Computed values

Task: estimate the PBEsol+DMFT result for a neutral As monovacancy in ordered RhNiAs₀.₅P₀.₅ [P4mm] (24-atom supercell).
Answer: maximum PM-phase persistent d-shell moment 0.121 μ_B and highest instantaneous on-site magnetic moment of the d electrons 1.193 μ_B

Task: estimate the r²SCAN result for Cd3Al2GaAs3Se3 [Cm].
Answer: speed of sound (shear waves, polycrystal) 2.380 km s⁻¹ and elastic-constant Debye temperature T_D 269.1 K

Q: What does r²SCAN give for Ga₅N₂Sb₃ [Cm]?
A: The density of states within about 0.4 eV of the Fermi energy is 0.129 states/eV per atom.

Task: estimate the r²SCAN result for a neutral Fe vacancy (13-fold site) in Fe6Ge2P [P-62m] (27-atom cell, from the pure elements) (remark: doubtful: it includes the strain energy of another functional's geometry).
Answer: ΔE_f 0.15 eV

Task: estimate the HISS result for Ni₆HfSb [P4/mmm].
Answer: density of states within about 0.4 eV of the Fermi energy 0.332 states/eV per atom

Q: What does r²SCAN give for InIr₄Sc₅ (110) [P4/mmm] (film thickness 6.6 Å)?
A: The work function Φ is 3.93 eV.

Task: estimate the r²SCAN result for Li₃PTe₂Se₂ [Pc].
Answer: mean atomic volume 26.5 A^3/atom

Q: What does HSE06 give for a neutral W monovacancy (site 1 of 7) in W₁₁NbTa₄ [P-4m2] (32-atom cell, chemical potentials of the pure elements) (remark: doubtful: it includes the strain energy of another functional's geometry)?
A: The ΔE_f is 4.77 eV.

Q: What does HSE06 give for Al₇Ni₄Co₃ [Pm]?
A: The density of states within about 0.4 eV of the Fermi energy is 0.318 states/eV per atom.

Q: What does r²SCAN give for a free-standing 2D crystal of MoTiSeTe₃ [C2/m] (layer number N = 1)?
A: The density of states within about 0.2 eV of the Fermi energy is 0.547 states/eV per atom.

Task: estimate the r2SCAN+rVV10 result for NiLaN [P4₂/mmc].
Answer: density of states within about 0.4 eV of the Fermi energy 0.472 states/eV per atom

Q: What does LDA give for the (10-10) surface of MgRuAs [P-62m] (5.8 Å film)?
A: The density of states within about 0.2 eV of the Fermi energy is 0.829 states/eV per atom.

Task: estimate the LDA result for NaCdAs [F-43m] (remark: without LO-TO splitting).
Answer: maximum zone-center phonon frequency (no LO-TO splitting) 217 cm-1

Task: estimate the r2SCAN+rVV10 result for In₂PdRhLa [P4/nmm].
Answer: E_form -0.70 eV per atom

Q: What does PBEsol give for Ni₄PtFeMn₂ [P-1]?
A: The average distance between Mn and its 12 nearest neighbours is 2.532 angstrom.

Q: What does PBEsol give for the (10-10) surface of TiCu2Al [P63/mmc] (10.6 Å film)?
A: The work function Φ is 3.99 eV.

Q: What does BEEF-vdW give for Zr₅C₄N (001) [Immm] (film thickness 16.4 Å)?
A: The density of states within about 0.2 eV of the Fermi energy is 0.316 states/eV per atom.

Task: estimate the PBEsol result for a Ge atom occupying a Sb lattice site in ordered InAs₀.₇₅Sb₀.₂₅ [P1] (1 in every 4 substituted).
Answer: substitution energy 0.73 eV

Task: estimate the LDA result for a vanadium atom occupying an Ir lattice site in rutile IrO₂ (1 in every 8 substituted) (remark: doubtful).
Answer: total spin moment per cell 0.757 μ_B

Q: What does HSE06 give for the (100) surface of Rh8Co [I4/mmm] (8.0 Å film) (remark: not the ground state; doubtful: it includes the strain energy of another functional's geometry)?
A: The specific surface energy is 2.16 J m-2.

Task: estimate the EV93 result for YLaO₄ [Cm] (remark: doubtful).
Answer: effective mass of electrons 1.93 m_e

Task: estimate the HSE06 result for the (11-20) surface of Ti3VAl2N2 [P3m1] (5.9 Å film) (remark: doubtful: it includes the strain energy of another functional's geometry).
Answer: specific surface energy 2.31 J m-2

Q: What does LDA give for a (10-10) film of Sr2CaAg6 (about 7 Å thick ({11-20} on the underlying hexagonal axes), with Cu for the outermost Ag) (remark: doubtful)?
A: The density of states within about 0.2 eV of the Fermi energy is 0.346 states/eV per atom.

Q: What does r²SCAN give for ScGa2N3 [Cmc21]?
A: The theoretical E_g (direct) is 2.940 eV.

Task: estimate the rVV10 result for VZr₂Hf₂Se₁₀ [C2/m].
Answer: total magnetic moment per atom 0.08 μB per atom

Task: estimate the PET-OMat-S (machine-learned potential) result for Sn₄AuPd₂ [R-3m].
Answer: C44 25.63 GPa, Poisson's ratio (Hill) 0.379, polycrystalline longitudinal sound velocity 3.369 km s⁻¹, speed of sound (shear waves, polycrystal) 1.488 km s⁻¹ and elastic-constant Debye temperature T_D 176.8 K

Task: estimate the r²SCAN result for Nb₂Sr₂O₇ [C2/m] (remark: doubtful).
Answer: effective mass of electrons 2.23 m_e

Task: estimate the HSE06+D3(BJ) result for a Sb atom occupying a Mo lattice site in MoTiW₂S₈ [P3m1] (1 in every 4 substituted) (remark: doubtful: it includes the strain energy of another functional's geometry).
Answer: substitution energy 5.82 eV

Q: What does HSE06 give for a neutral P monovacancy in InY₂P [R-3m] (28-atom cell, chemical potentials of the pure elements) (remark: doubtful: it includes the strain energy of another functional's geometry)?
A: The ΔE_f is 4.07 eV.

Task: estimate the HSE06 result for the (110) surface of Hf2ZrC3 [I4/mmm] (4.6 Å film).
Answer: theoretical E_g 0.00 eV

Task: estimate the N12 result for Y₆SiTe₃S₂ [C2/m].
Answer: density of states within about 0.4 eV of the Fermi energy 0.384 states/eV per atom

Task: estimate the SCAN+rVV10 result for a sheet of PdSnSe4 [C2/m] (4 layers).
Answer: cleavage energy 0.36 J m-2